{"compound": "MgAu5Al", "space_group": "P4/mmm", "system": "Ag substitutional on Au (AgAu) (12-fold site), substitution level 1/20", "method": "HSE06", "substitution energy [eV]": 0.21}
{"compound": "ordered Ta7W0.5Mo0.5", "space_group": "P4/mmm", "method": "HISS", "average DOS within approximately ±0.4 eV of the Fermi level [states/eV per atom]": 0.942}
{"compound": "LaAuO", "space_group": "P4/nmm", "system": "(101) facet, d_slab = 10.6 Å", "method": "AM05", "E_vac − E_VBM [eV]": 3.79}
{"compound": "Rh3CuZn2", "space_group": "Cmmm", "system": "(010) facet, d_slab = 6.3 Å", "method": "PET-OMat-S (machine-learned potential)", "γ_surf [J/m2]": 1.66}